r2SCAN+rVV10 gives Th4AuAs3 (Cmcm) a D<sub>calc</sub> of 10.44 g cm⁻³, an energy above the convex hull of competing phases of 25 meV/atom, a cohesion energy of 6.14 eV/atom and an electronic DOS g(E<sub>F</sub>) of 0.85 per eV per atom.

r2SCAN meta-GGA gives Ge<sub>2</sub>N (P2<sub>1</sub>/c) a D<sub>calc</sub> of 4.45 g cm⁻³, an energy above the convex hull of competing phases of 238 meV/atom and a cohesion energy of 4.04 eV/atom.

r2SCAN meta-GGA gives PbW2O6 (P4/mmm) (no spin) a D<sub>calc</sub> of 9.36 g cm⁻³, a cohesion energy of 6.02 eV/atom and an electronic DOS g(E<sub>F</sub>) of 0.259 per eV per atom.

r2SCAN+U gives NaFeGa<sub>4</sub>O<sub>8</sub> (Pm) a D<sub>calc</sub> of 5.41 g cm⁻³ and an energy above the convex hull of competing phases of 17 meV/atom.

GGA-PBEsol predicts that LuFeC<sub>2</sub> (Amm2) has a D<sub>calc</sub> of 9.51 g cm⁻³, an energy above the convex hull of competing phases of -19 meV/atom and an electronic DOS g(E<sub>F</sub>) of 0.55 per eV per atom.

r2SCAN+rVV10 gives CoBi<sub>3</sub> (P2<sub>1</sub>/c) a D<sub>calc</sub> of 10.93 g cm⁻³, an energy above the convex hull of competing phases of 133 meV/atom, a cohesion energy of 3.02 eV/atom and an electronic DOS g(E<sub>F</sub>) of 0.51 per eV per atom.

r2SCAN meta-GGA predicts that Cs<sub>3</sub>Hg<sub>2</sub>SnBi (P2<sub>1</sub>/m) has a D<sub>calc</sub> of 5.75 g cm⁻³, an energy above the convex hull of competing phases of 65 meV/atom and a cohesion energy of 1.57 eV/atom.

r2SCAN meta-GGA gives Na<sub>6</sub>CaTi<sub>7</sub>Te<sub>14</sub> (P-3) a D<sub>calc</sub> of 5.03 g cm⁻³ and a cohesion energy of 3.64 eV/atom.